Computed values

| Compound | Space group | System | Method | Remark | E_f [eV] |
|---|---|---|---|---|---|
| Ti3Rh4Au | R-3m, no. 166 | neutral vacant gold site (Va_Au), 32-atom supercell, referenced to the pure elements | DFT-HSE06 | doubtful: it includes the strain energy of another functional's geometry | 1.67 |
| NiAu4Cu3 | Pmmm, no. 47 | neutral copper antisite on the nickel site (Cu_Ni), 32-atom supercell, referenced to the pure elements | DFT-PBEsol | - | -0.29 |
| Ru2RhAl3 | P4/mmm, no. 123 | neutral vacant aluminum site (Va_Al) (next to 8 Ru), 24-atom supercell, referenced to the pure elements | r²SCAN+SOC | - | 4.88 |
| TiNbRu6 | P4/mmm, no. 123 | neutral vacant ruthenium site (Va_Ru) (next to 4 Nb and 8 Ru), 32-atom supercell, referenced to the pure elements | DFT-PBEsol | - | 2.22 |